When a sheet of Hf4SeS3Te4 is calculated with DFT (PBE) (remark: doubtful: the cell and its end members may not have kept one structure), the ΔE_mix vs. isostructural 2D HfSeTe and 2D HfSTe is -0.899 meV/atom. We ran DFT (PBE) on a nanosheet of Hf₄Se₃STe₄ (remark: doubtful: the cell and its end members may not have kept one structure) and found that its ΔE_mix vs. isostructural 2D HfSeTe and 2D HfSTe is -1.088 meV/atom.